Simulation summary

formula, space group, case, theory, remark, result
amorphous In-Zn mixed oxide with a molar In-to-Zn ratio of 1:2, -, "O atom (neighbours Zn at 2.04 Å (which has 4 O), Zn at 2.09 Å (4 O), In at 2.11 Å (5 O), In at 2.15 Å (6 O)), sample 3, generated by quenching, no defect introduced", r2SCAN ΔSCF, not checked against measurements; a learned potential made the glass, "EB(O 1s) − ⟨EB(O 1s, defect-free film)⟩ 0.08 eV"
HfZrO4, Pc, "Ti on Hf's site, net spin 1 μB at charge -1 and 2 μB at charge -2", DFT (r2SCAN), -, ΔQ in the one-dimensional configuration coordinate diagram (-1/-2) 1.21 amu^½ Å; maximum atomic displacement between charge states -1 and -2 0.14 Å